First-principles data

bcc Ni / rSCAN (remark: doubtful: it includes the strain energy of another functional's geometry) / energy relative to the fcc structure 121.2 meV/atom